| Crystal | Symmetry | System | Theory | Remark | Result |
|---|---|---|---|---|---|
| cubic ScPb2TaO6 | Fm-3m, cubic | under 12 GPa | mBJ+SOC | - | calculated energy band gap 3.4 eV |
| InAlPAs | Pmm2, orthorhombic | - | HSE06@PBE | - | calculated smallest direct gap 1.766 eV |
| Na2OsCl6 | R-3 | - | HSE12s | - | highest spin magnetic moment among all atomic sites 1.690 Bohr magnetons |
| Zn4AlGaO7 | P63/mmc, hexagonal | (0001)-plane biaxial strain: -3% | r2SCAN | - | volume 11 Å^3/atom |
| Ra2SrAl2As4 | C2/m, monoclinic | - | HSE06 | - | calculated smallest direct gap 0.841 eV |
| MnGa2Al6 | P-62m, hexagonal | P-62m ordered phase, 67% dissimilar pairs | LDA | not the ground state; doubtful | density of states N(E) averaged over approximately EF ± 0.4 eV 0.448 states/eV per atom |
| CaLu2O4 | Fd-3m, cubic | - | r2SCAN-L | - | me* 0.41 m_0 |
| ScTiCoZn | P4mm, tetragonal | - | MACE-MPA-0 (machine-learned potential) | - | second-order elastic constant C44 41.96 GPa; Hill-averaged Poisson ratio 0.317; polycrystalline longitudinal sound velocity 5.164 km s⁻¹; transverse acoustic velocity vT in polycrystalline form 2.675 km s⁻¹; elastic-constant Debye temperature TD 356.6 K |
| Ta3Mo5 | Imm2, orthorhombic | - | EAM (force field) | - | compression modulus 235 GPa |
| BTe3O3F15 | P63/m | +3% biaxial strain in the (0001) plane, other dimensions held | TPSSh | - | calculated smallest direct gap 5.793 eV |
| GaAlPSb | Pmc21, orthorhombic | - | SG4 | - | GH 35.24 GPa; isotropic Young's modulus in the Voigt–Reuss–Hill (VRH) scheme 90.01 GPa; Hill-averaged Poisson ratio 0.277; Vickers hardness HV from an empirical formula 5.321 GPa; polycrystalline longitudinal sound velocity 5.155 km s⁻¹ |
| IrCo3 | Imm2, orthorhombic | (001)-plane biaxial strain: -1.6% | PBEsol | - | unit-cell edge length a 2.531 Å; unit-cell parameter b 8.009 Å; cell length c 4.438 Å; mass density 13.62 g/cm3; mean nearest-neighbour (NN) spacing 2.470 Å; smallest first-neighbour distance of cobalt 2.467 Å |
| TaW3Se5Te3 | P3m1, trigonal | - | rVV10 | - | mass density 8.825 g/cm3; mean nearest-neighbour (NN) spacing 2.649 Å; unit-cell edge length a 3.495 Å; cell length c 26.86 Å; avg. NN distance at the Ta site (6 neighbors) 2.715 Å |
| NaCl-type CoN | - | - | MACE-MPA-0 (machine-learned potential) | - | volume 8 Å^3/atom |
| VPt3 | Pm-3m | - | r2SCAN | - | elastic-constant Debye temperature TD 346.7 K |
| CoAg7 | I4/mmm | - | PBEsol | - | highest spin magnetic moment among all atomic sites 1.682 Bohr magnetons |